DFT results

Ga2BaO4 in Ama2, no. 40 by hybrid DFT (HSE06) → calculated largest energy gap near the Fermi level 4.827 eV, calculated ε(lowest unoccupied) − ε(highest occupied) 4.827 eV
VZr2Hf2N5 in R-3m, no. 166, substitutional S on the N site (next to 3 Hf and 3 Zr), 1 in every 20 substituted by DFT (PBEsol) (remark: doubtful: the cells may differ in a second way, such as a distortion that only some of them made, so their differences needn't come from the stated change) → mean density of states in a window of roughly ±0.4 eV centred on E_F 0.409 states/eV per atom
TlCaI3, substitutional Pb on the Tl site in a sheet, 1 in every 6 substituted by HSE12 → E_vac − E_CBM 2.66 eV
CoAuIn in P3m1, (11-20) surface, 4.4 Å film by DFT (r2SCAN) → magnetic moment per atom 0.63 μB/atom
InSiTe3 in P-31m, sheet, 1 layer by GAM → directionally averaged hole effective mass (harmonic mean) 0.341 m0
NbYSi (100) surface in I4/mmm, no. 139, thickness t = 7.9 Å by hybrid DFT (HSE06) → calculated bandgap energy 0.00 eV
Cu5NiPt4, slab model of the (100) surface, roughly 13 angstroms thick, using the ordered phase's crystallographic axes, outermost copper atoms replaced by cobalt by BLYP → work function 4.23 eV
LuLaO3 (11-20) surface in P3m1, no. 156, thickness t = 7.5 Å by hybrid DFT (HSE06) → ionization potential 5.09 eV